Simulation summary

BP (F-43m) at 3.12% Mg occupancy of the B site (1.3×10²¹ Mg atoms per cm³), periodic array of neutral dopants, at the undoped r2SCAN lattice, site symmetry -43m by r2SCAN meta-GGA (remark: not checked against measurements) -> mean nearest-neighbor distance of Mg 2.268 Å, displacement of Mg from the lattice site 0.00 Å, mean nearest-neighbor distance of the replaced atom in the undoped host 1.964 Å
BAs (F-43m) at 6.25% Mg occupancy of the B site (2.3×10²¹ Mg atoms per cm³), periodic array of neutral dopants, at the undoped r2SCAN lattice, site symmetry -43m by r2SCAN meta-GGA (remark: not checked against measurements) -> mean nearest-neighbor distance of Mg 2.352 Å, displacement of Mg from the lattice site 0.00 Å, mean nearest-neighbor distance of the replaced atom in the undoped host 2.072 Å